Calculated properties

| Compound | Symmetry | Method | Result |
|---|---|---|---|
| RhIr | C2/m | DFT-r2SCAN | dNN(Ir–Ir) 2.67 Å; dNN(Rh–Rh) 2.67 Å |
| CeSb | Fm-3m | r2SCAN+rVV10 | dNN(Ce–Sb) 3.23 Å |
| monoclinic Ti₄C₂O | C2/m | DFT-r2SCAN | dNN(Ti–C) 2.07 Å; dNN(Ti–O) 2.12 Å |
| hexagonal Eu₇Cl₂F₁₂ | P-6 | DFT-r2SCAN | dNN(Eu–F) 2.39 Å; dNN(Eu–Cl) 3.09 Å |
| trigonal Nb₃OBr₇ | P3m1 | r2SCAN+rVV10 | dNN(Nb–O) 2.07 Å; dNN(Nb–Br) 2.54 Å |
| NiV2Se6 | C2/m | r2SCAN+rVV10 | dNN(Ni–Se) 2.29 Å; dNN(V–Se) 2.48 Å |
| hexagonal Y₆IrGe₂ | P-62m | DFT-r2SCAN | dNN(Y–Ir) 2.92 Å; dNN(Y–Ge) 2.99 Å |
| orthorhombic GdDySe₂I₂ | Pmm2 | r2SCAN+rVV10 | dNN(Dy–Se) 2.84 Å; dNN(Gd–Se) 2.85 Å; dNN(Dy–I) 3.03 Å; dNN(Gd–I) 3.05 Å |
| monoclinic C₁₂H₁₅FN₂O₄ | C2 | r2SCAN+rVV10 | dNN(C–F) 1.40 Å |
| orthorhombic Tb₂RuB₆ | Pbam | DFT-r2SCAN | dNN(B–B) 1.72 Å; dNN(Ru–B) 2.35 Å; dNN(Tb–B) 2.61 Å |
| orthorhombic Tl₃I₂Br | Immm | r2SCAN+rVV10 | dNN(Tl–Br) 3.29 Å; dNN(Tl–I) 3.43 Å |
| Ni3ZnGa2 | P4/mmm | DFT-r2SCAN | dNN(Ni–Ga) 2.45 Å; dNN(Ni–Zn) 2.51 Å |
| rhombohedral V₇W | R-3m | DFT-r2SCAN | dNN(V–V) 2.58 Å; dNN(V–W) 2.62 Å |
| triclinic BaHfSe₃ | P-1 | r2SCAN+rVV10 | dNN(Hf–Se) 2.66 Å; dNN(Ba–Se) 3.27 Å |
| rhombohedral ZnMnIn₂O₆ | R3 | r2SCAN+U | dNN(Mn–O) 1.90 Å; dNN(Zn–O) 2.00 Å; dNN(In–O) 2.11 Å |
| Os2As3P | Pm | DFT-r2SCAN | dNN(Os–P) 2.35 Å; dNN(As–P) 2.43 Å; dNN(As–As) 2.44 Å; dNN(Os–As) 2.44 Å |
| hexagonal YGaSi | P6₃/mmc | DFT-r2SCAN | dNN(Ga–Si) 2.36 Å; dNN(Y–Ga) 3.09 Å; dNN(Y–Si) 3.09 Å |
| monoclinic CsK₃Cd₂Pb₂ | Pm | DFT-r2SCAN | dNN(Cd–Pb) 2.85 Å; dNN(K–Pb) 3.74 Å; dNN(Cs–Pb) 3.88 Å; dNN(K–K) 3.91 Å |
| orthorhombic CaNiAl₄ | Cmcm | DFT-r2SCAN | dNN(Ni–Al) 2.30 Å; dNN(Al–Al) 2.60 Å; dNN(Ca–Al) 3.06 Å |
| rhombohedral EuZr₄S₈ | R-3m | DFT-r2SCAN | dNN(Zr–S) 2.57 Å; dNN(Eu–S) 2.85 Å |
| Ra2NiTe3O12 | R-3m | r2SCAN+U | dNN(Te–O) 1.86 Å; dNN(Ni–O) 2.05 Å; dNN(Ra–O) 2.90 Å |
| rhombohedral KTlSn₂Br₆ | R3 | r2SCAN+rVV10 | dNN(Sn–Br) 2.77 Å; dNN(K–Br) 3.26 Å; dNN(Tl–Br) 3.33 Å |
| C7H7CuINO | P212121 | r2SCAN+rVV10 | dNN(H–C) 1.08 Å; dNN(C–O) 1.22 Å; dNN(N–C) 1.34 Å; dNN(C–C) 1.38 Å; dNN(N–Cu) 2.00 Å; dNN(Cu–I) 2.62 Å |
| triclinic Bi₆Ti₃MoO₁₈ | P1 | DFT-r2SCAN | dNN(Ti–O) 1.76 Å; dNN(Mo–O) 1.79 Å; dNN(Bi–O) 2.17 Å |
| tetragonal Cs₂UI₂Cl₄ | I4/mmm | r2SCAN+U | dNN(U–Cl) 2.61 Å; dNN(U–I) 3.06 Å; dNN(Cs–Cl) 4.00 Å |
| monoclinic Fr₂HgPo₂ | C2/m | r2SCAN+rVV10 | dNN(Hg–Po) 2.71 Å; dNN(Fr–Po) 4.02 Å |
| MgPd2Bi | P4/mmm | DFT-r2SCAN | dNN(Mg–Pd) 2.77 Å; dNN(Pd–Bi) 3.00 Å |
| rhombohedral RbUTeSe | R3m | r2SCAN+rVV10 | dNN(U–Se) 2.99 Å; dNN(U–Te) 3.18 Å; dNN(Rb–Se) 3.47 Å |
| tetragonal Au₅Zn₃ | P4/mmm | DFT-r2SCAN | dNN(Au–Zn) 2.67 Å |
| monoclinic Sr₃CoSb₂O₉ | C2/m | r2SCAN+U | dNN(Sb–O) 1.94 Å; dNN(Co–O) 2.07 Å; dNN(Sr–O) 2.52 Å |
| cubic MgNbRuGa | F-43m | DFT-r2SCAN | dNN(Mg–Ga) 2.71 Å; dNN(Mg–Nb) 2.71 Å; dNN(Nb–Ru) 2.71 Å |
| orthorhombic FrPu₂Cl₇ | Cmmm | r2SCAN+U | dNN(Pu–Cl) 2.74 Å; dNN(Fr–Cl) 3.76 Å |